Calculated properties

According to PBEsol, ε1-Cu3Ge [Pmmn] (+2.4% uniaxial strain along [010], other dimensions held) has an average DOS within approximately ±0.2 eV of the Fermi level of 0.276 states/eV per atom, a strain energy of 3.500 meV per atom and a uniaxial stress (+ tensile, − compressive) of 4.233 GPa.
At the PBEsol level, Co4PtMn3 [R3m, no. 160] (remark: doubtful) shows an average DOS within approximately ±0.2 eV of the Fermi level of 1.341 states/eV per atom, a DOS spin polarization near EF of -24.85 % and a highest spin moment of any atom of 1.638 μ_B.
At the PBEsol level, Hf2Mn3Ir [R-3m, no. 166] (uud state) shows an average DOS within approximately ±0.2 eV of the Fermi level of 0.992 states/eV per atom, a DOS spin polarization near EF of 1.57 %, a highest spin moment of any atom of 1.535 μ_B and an energy relative to the solution from a ferromagnetic initial guess of -28.83 meV per Mn atom.
According to r²SCAN+D3(BJ), ZrSnSe2Te2 [P-3m1] has an average DOS within approximately ±0.2 eV of the Fermi level of 0.244 states/eV per atom.
According to optB86b-vdW, ZrTaHf6 [Amm2, no. 38] has an average DOS within approximately ±0.2 eV of the Fermi level of 0.974 states/eV per atom.
At the HSE06 level, YTiZrIr2 [I-4m2, no. 119] shows an average DOS within approximately ±0.2 eV of the Fermi level of 0.675 states/eV per atom.
At the rev-vdW-DF2 level, Ge3S2Te4 [P3m1] (+0.5% biaxial strain in the (0001) plane) shows an average DOS within approximately ±0.2 eV of the Fermi level of 0.758 states/eV per atom, a strain energy of 0.451 meV per atom and a mean in-plane stress (negative in compression) of 0.494 GPa.
At the LDA (VWN) level, Rh4LiGaGe2 [P4/mmm, no. 123] (using the Co4LiGaGe2 cell parameters) shows an average DOS within approximately ±0.2 eV of the Fermi level of 0.331 states/eV per atom.
At the PBEsol level, TiTaFeCo [F-43m, no. 216] ((001)-plane biaxial strain: -1%) shows an average DOS within approximately ±0.2 eV of the Fermi level of 0.898 states/eV per atom, a mean Fermi speed of 3.057 10⁵ m/s, a DOS spin polarization near EF of 34.15 %, a highest spin moment of any atom of 0.987 μ_B, a magnetocrystalline anisotropy energy (MAE, easy axis positive) of -0.020 meV per atom and a MAE density (easy axis if positive) of -0.238 MJ/m³.
According to HSE06, WRu4NiAl2 [R-3m, no. 166] ((10-10)-plane biaxial strain: +2.4%) has an average DOS within approximately ±0.2 eV of the Fermi level of 0.464 states/eV per atom, a strain energy of 22.68 meV per atom and a mean in-plane stress (negative in compression) of 10.89 GPa.
According to HSE06, ZrPdAuIn [F-43m, no. 216] has an average DOS within approximately ±0.2 eV of the Fermi level of 0.316 states/eV per atom and a mean Fermi speed of 7.881 10⁵ m/s.
At the LDA level, TiCu2Al [P63/mmc, no. 194] ((0001)-plane biaxial strain: +1.5%) shows an average DOS within approximately ±0.2 eV of the Fermi level of 0.444 states/eV per atom.
According to r2SCAN, HfZnBi [I4/mmm, no. 139] (strained +1.5% in shear between [110] and [001]) has an average DOS within approximately ±0.2 eV of the Fermi level of 0.433 states/eV per atom, a strain energy of 0.598 meV per atom and a shear stress σs of 0.574 GPa.
According to OFR2, Mo2Au [I4/mmm, no. 139] has an average DOS within approximately ±0.2 eV of the Fermi level of 0.738 states/eV per atom and a mean Fermi speed of 5.237 10⁵ m/s.
At the HLE17 level, Ag3BiTe4 [C2/m, no. 12] shows an average DOS within approximately ±0.2 eV of the Fermi level of 0.427 states/eV per atom.
At the PBEsol level, Zr3Co2Ga3 [P-62m] (+6.75% shear strain between [1-100] and [0001]) shows an average DOS within approximately ±0.2 eV of the Fermi level of 0.578 states/eV per atom, a strain energy of 20.99 meV per atom and a shear stress σs of 6.011 GPa.
At the TM level, Pb3Ge2Sn [I-4m2, no. 119] shows an average DOS within approximately ±0.2 eV of the Fermi level of 0.251 states/eV per atom.
According to OFR2, NiPd3InSn [P3m1, no. 156] has an average DOS within approximately ±0.2 eV of the Fermi level of 0.471 states/eV per atom.
At the r2SCAN level, Ca2Au4AgSn3 [P-4m2] shows an average DOS within approximately ±0.2 eV of the Fermi level of 0.394 states/eV per atom.
According to revTPSS, Zr3Pt2Si4 [C2/m, no. 12] ((010)-plane biaxial strain: +0.75%) has an average DOS within approximately ±0.2 eV of the Fermi level of 0.297 states/eV per atom, a strain energy of 1.429 meV per atom and a mean in-plane stress (negative in compression) of 1.778 GPa.
At the LDA+SOC level, Fe5Ge [P-3m1, no. 164] (ferromagnetic order) shows an average DOS within approximately ±0.2 eV of the Fermi level of 0.892 states/eV per atom, a highest spin moment of any atom of 2.303 μ_B and a largest absolute orbital contribution to an atom's magnetic moment of 0.048 μ_B.
At the MVS level, Ba2LuWO6 [P4/mmm] (-1% uniaxial strain along [100]) shows an average DOS within approximately ±0.2 eV of the Fermi level of 0.127 states/eV per atom.
According to r2SCAN, WHf4C5 [R3m, no. 160] has an average DOS within approximately ±0.2 eV of the Fermi level of 0.380 states/eV per atom.
According to PBEsol, ordered Sc2BiSe0.5S0.5 [I-4m2, no. 119] (using the In4Bi2SeS cell parameters) has an average DOS within approximately ±0.2 eV of the Fermi level of 0.643 states/eV per atom.
According to SOGGA11, Sc4Co3 [R-3m] (on the lattice of Sc4Ir3) has an average DOS within approximately ±0.2 eV of the Fermi level of 0.792 states/eV per atom.
According to PBEsol, ZrNi2Sn [Fm-3m, no. 225] has an average DOS within approximately ±0.2 eV of the Fermi level of 0.576 states/eV per atom and a mean Fermi speed of 3.682 10⁵ m/s.
At the r²SCAN+D3(BJ) level, MgAuSb [F-43m, no. 216] ((001)-plane biaxial strain: -1%) shows an average DOS within approximately ±0.2 eV of the Fermi level of 0.132 states/eV per atom.
At the HSE06 level, Sc5AsS4 [Immm, no. 71] shows an average DOS within approximately ±0.2 eV of the Fermi level of 0.382 states/eV per atom.
According to PBEsol, Fe4SnC2Se [P-6m2] has an average DOS within approximately ±0.2 eV of the Fermi level of 0.778 states/eV per atom, a DOS spin polarization near EF of -24.99 % and a highest spin moment of any atom of 1.170 μ_B.
At the LDA level, Y2Ni3 [Cmce, no. 64] (using the Sc2Ni3 cell parameters) shows an average DOS within approximately ±0.2 eV of the Fermi level of 0.570 states/eV per atom.
At the PBEsol+SOC level, VRu3 [Pm-3m, no. 221] shows an average DOS within approximately ±0.2 eV of the Fermi level of 1.187 states/eV per atom.
According to rSCAN, InAu2Sb [P4/mmm, no. 123] has an average DOS within approximately ±0.2 eV of the Fermi level of 0.374 states/eV per atom and a mean Fermi speed of 11.07 10⁵ m/s.